| compound | system | method | remark | substitutional zinc–iridium vacancy pair energy relative to the most stable zinc state there [eV] |
|---|---|---|---|---|
| zinc diffusion along the coincidence-site-lattice interface between iridium (111) and titanium-terminated TiN(111) | 16:13 heterointerface supercell, azimuthal angle 13.9°, misfit strain of 0.8% and 0.8% accommodated in TiN | PBEsol | the same calculation in r2SCAN missed its lab check; an idealized interface; metastable, as the host can rebuild around the defect | 1.53 |